GeSnO4 (P21/c) was studied in SevenNet-l3i5+D3(BJ) (machine-learned potential), where its formation energy per atom equals -1.70 eV/atom.
TaV3Nb2N6 (P-6) was studied in DFT-PBEsol, where its formation energy per atom equals -1.29 eV/atom.
GeSiN2O (Cm) was studied in DFT-PBEsol (remark: doubtful: it includes the strain energy of another functional's geometry), where its formation energy per atom equals -1.17 eV/atom.
Within DFT-PBE, DyLaRu6B3C (P-6m2) is found to have a formation energy per atom of -0.33 eV/atom.
Within PW91, a 2D slab of hafnium platinum sulfide (HfPtS4) (remark: doubtful: it includes the strain energy of another functional's geometry) is found to have a formation energy per atom of -0.98 eV/atom.
Within DFT-PBE, intermetallic Pd4Ag5Sn3 (P3m1) (remark: doubtful: it includes the strain energy of another functional's geometry) is found to have a formation energy per atom of -0.18 eV/atom.
Within DFT-PBE, hafnium titanium silicide (HfTiSi2) (P21/m) (remark: doubtful: it includes the strain energy of another functional's geometry) is found to have a formation energy per atom of -0.78 eV/atom.
Within DFT-r2SCAN, magnesium cadmium oxide (MgCd5O6) (Cm) (remark: doubtful: it includes the strain energy of another functional's geometry) is found to have a formation energy per atom of -1.46 eV/atom.
Within PET-OMat-S (machine-learned potential), mercury tin nitride (HgSnN2) (P3m1) is found to have a formation energy per atom of 0.67 eV/atom.
β-iron monoboride was studied in DFT-PBEsol, where its formation energy per atom equals -0.43 eV/atom. As measured, it has a formation enthalpy of -0.369 eV/atom (298 K).
AgTeSe2 (I4/mmm) was studied in PET-OMAD-S (machine-learned potential), where its formation energy per atom equals -0.02 eV/atom.
Within r2SCAN+D3(BJ), Al3Ga3As4Sb2 (Cm) (remark: doubtful: it includes the strain energy of another functional's geometry) is found to have a formation energy per atom of -0.39 eV/atom.
Within DFT-r2SCAN, Ga3Al2AsSb4 (Imm2) is found to have a formation energy per atom of -0.28 eV/atom.
zinc silicon nitride (ZnSiN2) (P21/c) was studied in DFT-PBE, where its formation energy per atom equals -0.67 eV/atom.
bismuth ruthenium oxide (BiRuO3) (R3c) was studied in MACE-MPA-0 (machine-learned potential), where its formation energy per atom equals -1.10 eV/atom.
intermetallic Ru2PtAg (P3m1) was studied in DFT-PBE (remark: doubtful: it includes the strain energy of another functional's geometry), where its formation energy per atom equals 0.06 eV/atom.